According to optB86b-vdW on r²SCAN geometries, substitutional Y (Y_W) in W [Im-3m, No. 229] (remark: not checked against measurements) has a solution energy of Y relative to bulk Y of 1.78 eV.
According to DFT-r2SCAN, an extra Rh atom in densified amorphous SiO2 (+3 charge state, Fermi level at the middle of the gap, averaged over supercells using the most stable site in each) (remark: not checked against measurements; the glass is a bond-switching model) has a solution energy relative to bulk Rh of 9.41 eV and a solution energy relative to a free Rh atom of 4.01 eV.
At the r²SCAN+rVV10 on rescaled r²SCAN geometries level, one Br atom captured by the Si monovacancy in Ni2 Si1 [Pnma, No. 62] (Br coordinated by 10 Ni, vacancy formation energy included, Br referenced to Br2 gas and removed Si to elemental Si) (remark: not checked against measurements) shows a solution energy without ZPE correction of 4.37 eV and a heat of solution with the ZPE correction calculated in r2SCAN of 4.39 eV.
At the PBEsol on r²SCAN geometries level, a Re atom occupying a Nb lattice site (Re_Nb) in Nb1 Si2 [P6222, No. 180] (element-rich limits at μ_i = μ_i(pure element) or where a vacancy formation energy reaches zero, other compounds neglected) (remark: not checked against measurements) shows a heat of solution of bulk rhenium at the Nb-rich limit of 0.88 eV and a heat of solution of bulk rhenium at the Si-rich limit of -1.10 eV.
At the optB86b-vdW on r²SCAN geometries level, a Sb atom occupying a Si lattice site (Sb_Si) in Ni1 Si2 [Fm-3m, No. 225] (element-rich limits at μ_i = μ_i(pure element) or where a vacancy formation energy reaches zero, other compounds neglected) (remark: not checked against measurements) shows a heat of solution of bulk antimony at the Ni-rich limit of 1.28 eV and a heat of solution of bulk antimony at the Si-rich limit of 1.77 eV.
According to optB86b-vdW on r²SCAN geometries, a Mg atom occupying a vanadium lattice site (Mg_V) in Al1 C1 V2 [P63/mmc, No. 194] (remark: not checked against measurements) has a heat of solution of magnesium (references: bulk Mg and bulk V) of 2.09 eV.
At the DFT-r2SCAN level, a Rh atom occupying a Si lattice site (Rh_Si) in Mo1 Si2 [I4/mmm, No. 139] (remark: not checked against measurements; may not be converged with the cell's size) shows a heat of solution of rhodium (references: bulk Rh and bulk Si) of 2.71 eV.
According to DD-PBE0 on r²SCAN geometries, amorphous Zr2Al2O7 with one added Co atom (-1 charge state, Fermi level at the middle of the gap, averaged over supercells using the most stable site in each) (remark: not checked against measurements; a learned potential made the glass; an electronic state is unsure; this method may prefer other sites) has a solution energy relative to a free Co atom of 0.78 eV.
At the PBEsol on r²SCAN geometries level, Au on W's site in W2C [P-31m] (remark: not checked against measurements) shows a heat of solution of gold (references: bulk Au and bulk W) of 2.71 eV.
According to DFT-r2SCAN, Br in an interstitial position (Br_i) in Ir1 Si1 [Pnma, No. 62] (lowest-energy site, Br kicks out Si and occupies its site, Br coordinated by 6 Ir and 3 Si, host Si displaced off-lattice, Br referenced to HBr with H2 as by-product) (remark: not checked against measurements; the lowest interstitial has a host atom off its site, which may take a high barrier to reach; the small cell strains the interstitial, raising its energy) has a solution energy without ZPE correction of 6.36 eV and a ZPE-corrected solution energy of 6.36 eV.
At the optB86b-vdW on r²SCAN geometries level, a Ga atom occupying a C lattice site (Ga_C) in C1 Hf1 [Fm-3m, No. 225] (element-rich limits at μ_i = μ_i(pure element) or where a vacancy formation energy reaches zero, other compounds neglected) (remark: not checked against measurements) shows a heat of solution of bulk gallium at the Hf-rich limit of 2.43 eV and a heat of solution of bulk gallium at the C-rich limit of 3.84 eV.
According to RPBE on rescaled r²SCAN geometries, one Br atom captured by the Si monovacancy in Ru1 Si1 [Pm-3m, No. 221] (Br neighbouring 8 Ru and 6 Si, vacancy creation included, Br from HBr precursor giving off H2, Si removed to its elemental phase) (remark: not checked against measurements) has a solution energy without ZPE correction of 5.62 eV and a heat of solution with the ZPE correction calculated in r2SCAN of 5.63 eV.